According to r²SCAN+rVV10, α-In2Se3-type monolayer Al2Se2Te (Se-Al-Se-Al-Te, bottom to top) (uniform switching at fixed lattice from fourfold-below, sixfold-above, s = path length summed over all atoms, polar form having its fourfold metal below) (remark: not checked against measurements) has an energy relative to the start at s = 0.34 Å of 10.7 meV per 5-atom cell, an energy relative to the start at s = 0.69 Å of 36.7 meV per 5-atom cell, an energy relative to the start at s = 1.03 Å of 72.0 meV per 5-atom cell, an energy relative to the start at s = 1.38 Å of 112.7 meV per 5-atom cell, an energy relative to the start at s = 1.84 Å of 168.6 meV per 5-atom cell and an energy relative to the start at s = 2.17 Å of 217.4 meV per 5-atom cell.
According to r²SCAN+rVV10//rev-vdW-DF2, the reaction Ru(hfac)2(CO)2* + O* → Ru(hfac)(CO)2* + CF3C(O)2CHC(CF3)O* on Ru(0001) precovered with 5.0 O per nm² (1.59 nm² cell, hfac: hexafluoroacetylacetonate) (remark: the same calculation in rev-vdW-DF2 missed its lab check on clean surfaces' barriers; only an estimate, as no saddle converged) has an activation barrier from the separately adsorbed reactants of 2.57 eV.